Simulation summary

Formula & Space group & Case & Method & Ionization potential (IP) [eV] \\
\hline
Mg$_{2}$MnI$_{6}$ & P$\bar{3}$1m & sheet, 2 layers & HISS & 7.13 \\
Mg2BiN & R-3m & (11-20) surface, 6.6 Å film & HSE06 hybrid DFT & 3.88 \\
Hf$_{2}$ZrTiS$_{8}$ & Pm & sheet, 2 layers & HSE06+D3 & 6.82 \\
LuAgTe$_{2}$ & P$\bar{4}$2$_{1}$m & (100) facet, 10.3 Å film & HSE06 hybrid DFT & 5.80 \\
Fr$_{2}$AsOF$_{5}$ & I4mm & (100) facet, 12.7 Å film & TASK & 5.82 \\
LaSF & P$\bar{6}$m2 & (11$\bar{2}$0) facet, 16.4 Å film & DFT-LDA & 5.32 \\
MgZn$_{2}$N$_{2}$ & P$\bar{3}$m1 & (11$\bar{2}$0) facet, 9.9 Å film & DFT (PBEsol) & 4.43 \\
α-ZrI2 & P21/m & sheet, 1 layer & DFT-LDA & 4.34 \\
SrCaO$_{2}$ & P4/mmm & (110) facet, 17.4 Å film & DFT-LDA & 3.49 \\
PrAlH$_{6}$ & R$\bar{3}$m & (11$\bar{2}$0) facet, 9.4 Å film & HSE03 & 6.12 \\
Ge$_{2}$Si$_{10}$H$_{3}$ & - & sheet, with Br for the outermost H & TM & 5.22 \\
Ba2CdB2O6 & C2/m & (100) surface, 12.7 Å film & vdW-DF-cx & 4.22 \\